{"formula": "H-terminated Ge(111) (one H per surface Ge atom)", "case": "etch step (*Ge)SiI3 + H2O(g) → *GeH + SiI3(OH)(g) (H2O breaking the last Si-Ge back bond), 1.25 nm² cell", "xc": "transition-state theory on RPBE//r²SCAN+rVV10", "remark": "r2SCAN+rVV10 missed its lab check on barriers", "log base 10 of the number of barrier crossings per second per open site from the gas at 25 °C and 1 Torr": -23.6, "log base 10 of the number of barrier crossings per second per open site from the gas at 250 °C and 1 Torr": -12.5, "log base 10 of the number of barrier crossings per second per open site from the gas at 600 °C and 1 Torr": -6.5}
{"formula": "the product complex of the gas-phase ligand exchange InF3 + Ga(CH3)3 → In(CH3)F2 + Ga(CH3)2F", "case": "singlet", "xc": "ωB97X-D3(BJ)", "entropy relative to the separated reactants at 298 K and 1 bar [J/(mol K)]": -162.3, "F···Ga separation in the additional bonding contact between the reactants [angstrom]": 1.97, "Mayer bond order of the additional F–Ga bond between the two reactants": 0.46, "sum of Hirshfeld atomic charges Σq over the fragment from reactant 1 [e]": -0.17}
{"formula": "amorphous ternary oxide containing indium and zinc in a mole ratio of 2 to 1", "case": "O atom (bonded to 3 In at 2.04 to 2.06 Å), defect-free, quenched sample 7", "xc": "r²SCAN with semicore states", "remark": "such values missed their lab check; a learned potential made the glass", "oxygen-17 quadrupolar coupling C_Q [MHz]": 4.88}
{"formula": "hydroxylated (101) face of α-cristobalite SiO2 with 4.9 OH nm⁻² present as single silanols", "case": "band of the bend of OH bonded to Hf and Zr (the lower in wavenumber of 2 such; one mode per cell) at the reacting site after the step Hf-O-H* + Zr(NMe2)4 → Hf-O-Zr(NMe2)3* + HNMe2 (earlier: HfCl4 binds at O-H and loses Cl as HCl, then H2O replaces the grafted group's Cl with OH, releasing HCl (three times)), 1.6 nm² cell", "xc": "r²SCAN+rVV10", "remark": "not checked against measurements; the product may have lower forms", "absolute IR intensity A per cell (E-field perpendicular to the surface) [km/mol]": 37}
{"formula": "dissociative electron attachment to gas-phase ScCl2(NiPr2) producing ScCl2⁻ and NiPr2", "xc": "ωB97M-V//ωB97X-D3(BJ)", "remark": "not checked against measurements", "reaction threshold energy from thermochemistry at 0 K [eV]": 2.38}
{"formula": "rutile GeO2", "sg": "P42/mnm, tetragonal", "case": "N_O–N_O, charge -1, spin 1/2, about C1 symmetry, nucleus: Ge with 5 O at 1.87 to 1.93 Å and 1 N at 1.90 Å, 1.9 Å from the atom with the most spin", "xc": "PBEsol on HSE06 geometries", "remark": "the isotropic part lacks core polarization", "isotropic ⁷³Ge hyperfine constant [MHz]": 16.0, "⁷³Ge dipolar hyperfine constant T (A∥ = a_iso + 2T) [MHz]": 0.29}
{"formula": "Ti", "sg": "P63/mmc", "case": "free-standing 1.16 nm thick (0001) film, 5 atomic layers, 300 K, current along [11-20]", "xc": "PBEsol on rescaled r²SCAN geometries", "remark": "not checked against measurements; functionals differ widely on its moments", "ballistic conductance per unit width for a Fermi level shift of -0.2 eV [G₀/nm]": 14.9, "ballistic conductance per unit width for a Fermi level shift of -0.1 eV [G₀/nm]": 14.5, "ballistic conductance per unit width for a Fermi level shift of +0.1 eV [G₀/nm]": 15.8, "ballistic conductance per unit width for a Fermi level shift of +0.2 eV [G₀/nm]": 15.5}
{"formula": "cubic ZnS", "case": "Cu_Zn", "xc": "DD-RSH-CAM", "Cu–S nearest-neighbour bond length for charge 0 [angstrom]": 2.30, "copper displacement from the lattice site in the 0 charge state [angstrom]": 0.02, "Cu–S nearest-neighbour bond length for charge -1 [angstrom]": 2.32, "copper displacement from the lattice site in the -1 charge state [angstrom]": 0.01}
{"formula": "Ga_Si near the SiO2/Al0.25Ga0.75N heterointerface on the polar faces", "case": "6.0 Å into the amorphous SiO2 from interface 1, the metal face, (0001), of Al0.25Ga0.75N against SiO2, at a site bonded to 4 O", "xc": "r2SCAN", "remark": "one site in one model; includes a wider rearrangement of the stack; the same calculation in HSE06 missed its lab check", "0/-1 trap level above the Al0.25Ga0.75N valence band edge [eV]": 0.32}
{"formula": "monolayer GaS on a polar monolayer of α-In2Se3-type Ga2Te3", "case": "2×2 on √3×√3 cells, rotated by 30°, the polar layer strained to fit, the polar layer's dipole towards GaS, which lies on its fourfold side", "xc": "rev-vdW-DF2 with spin-orbit coupling", "remark": "not checked against measurements", "CBO (GaS CBM minus polar-layer CBM) [eV]": 0.462, "energy of the GaS conduction band bottom minus the vacuum energy under the polar layer [eV]": -4.632}
{"formula": "bixbyite In2O3", "sg": "Ia-3, cubic", "case": "Zn_In–Si_In, charge 0, C1 symmetry, further mode above the host's phonon bands: the highest of 2, largest on an O with 3 In as neighbours", "xc": "r2SCAN", "remark": "the structure may be metastable in r2SCAN", "harm. freq. [cm-1]": 682}
{"formula": "the reaction Ti(C6H6)2* → Ti(cyclo[CCHCHCHCHCH])(C6H6)* + H* on Si-terminated C54-TiSi2(111) precovered with 8.8 Cl per nm²", "case": "1.82 nm² cell", "xc": "RPBE//rev-vdW-DF2", "remark": "the layer has a lower arrangement that the search missed; the barrier may be far too high, as the path may not begin at the reactant's lowest pose; the surface itself rearranges; the layer rearranges into a higher form than its reference, and a lower one may exist; may include a further rebuilding of the surface; any barrier to entering the layer is left out; only an estimate, as no saddle converged", "TS energy vs. gas-phase reactant [eV]": 1.71}
{"formula": "orthorhombic (Pca2_1) HfO2(001) ferroelectric capacitor with C-terminated TaC(111) electrodes at zero bias", "case": "8 cation planes thick, rock-salt TaC strained to fit the film, single domain, polarization counted from cubic fluorite", "xc": "LDA on r²SCAN+rVV10 geometries", "remark": "not checked against measurements; an electrode reconstructed; an interface reacted", "E_z in the film (+z along the out-of-plane polarization) [MV/cm]": 4.7}
{"formula": "gaseous W(CO)4(py)⁺", "case": "doublet, cation of: tetracarbonyl(pyridine)tungsten", "xc": "ωB97X-D3(BJ)", "highest spin population of a single coordinated CO from Hirshfeld analysis": 0.19, "stockholder spin population of the pyridine ligand": 0.02}
{"formula": "bare CaO(100)", "case": "reaction CaCl2* + pyridine(g) → CaCl2(py)* (py = pyridine) at a top Ca atom (originally bonded to 5 O), 1.37 nm² cell", "xc": "r²SCAN+rVV10", "remark": "not checked against measurements; a state may be metastable", "ΔE of ligand uptake [eV]": -0.91}
{"formula": "a Si dangling bond (backed by one Ge, one O and one Si) near the interface of SiO2 on Si0.5Ge0.5(001) strained to Si", "case": "0.7 Å into the Si0.5Ge0.5 from interface 2, total charge 0, reaction: Si-H + H′2 → Si-H′ + HH′", "xc": "HISS", "remark": "one path at one site in one model; the products have a lower arrangement; the same calculation in HSE06 missed its lab check", "activation energy for the reverse reaction, E_a,r [eV]": 1.60}